First-principles data

| Formula | Symmetry | System | expt. | Theory | Result |
|---|---|---|---|---|---|
| Mg2NbN3 | C2/c | - | - | r2SCAN | density 4.91 g/cm³; energy above competing phases 31 meV/atom; cohesive energy 5.25 eV/atom |
| monoclinic TiMn3RuP4 (titanium manganese ruthenium phosphide) | P2_1/m | - | - | r2SCAN+rVV10 | density 5.93 g/cm³; energy above competing phases 129 meV/atom; cohesive energy 4.68 eV/atom; states at Fermi level 0.52 per eV per atom |
| Sr2Mo2O5 | I4/mmm | - | - | r2SCAN | density 6.07 g/cm³; energy above competing phases 60 meV/atom; cohesive energy 5.70 eV/atom; states at Fermi level 0.19 per eV per atom |
| anti-La2O3-type trimagnesium dinitride | - | - | Mg3N2 (Ia-3): cohesive energy = 442.96 kcal/mol (enthalpy of atomisation at 298.15 K); Mg3N2 (Mn2O3 type, Ia-3): density = 2.712 g/cm³ | r2SCAN | density 2.93 g/cm³; cohesive energy 3.73 eV/atom |
| trigonal Ti5Te6 (titanium telluride) | P-31c | treated as non-magnetic | - | r2SCAN+rVV10 | density 6.53 g/cm³; cohesive energy 4.39 eV/atom; states at Fermi level 0.825 per eV per atom |
| tetragonal Cu2SiO4 | P4_2/nnm | - | - | r2SCAN+U+rVV10 | density 4.75 g/cm³; energy above competing phases 102 meV/atom |
| orthorhombic NiMoN2 (nickel molybdenum nitride) | Amm2 | - | - | r2SCAN | density 7.95 g/cm³; energy above competing phases 69 meV/atom; cohesive energy 5.23 eV/atom; states at Fermi level 0.30 per eV per atom |
| CuSc2GaO6 | C2/m | - | - | r2SCAN+U | density 4.92 g/cm³ |
| tetragonal TcMn4Os5 intermetallic | P4/mmm | - | - | PBEsol | density 16.34 g/cm³; states at Fermi level 0.97 per eV per atom |
| rhombohedral scandium oxide bromide | R-3m | - | - | r2SCAN+D4 | density 4.36 g/cm³ |
| Ti2FeZn3 | P63/mmc | - | - | r2SCAN | density 6.66 g/cm³; energy above competing phases 85 meV/atom; cohesive energy 3.26 eV/atom; states at Fermi level 0.55 per eV per atom |
| trigonal ordered In0.8Al0.2N | P3m1 | - | - | r2SCAN | density 6.35 g/cm³; energy above competing phases 80 meV/atom; cohesive energy 4.04 eV/atom |